At the HSE06 level, C incorporated on the Al sublattice (C_Al) in zinc-blende aluminum phosphide (charge +1) shows an isotropic on-site force constant of C of 14.4 eV/Å².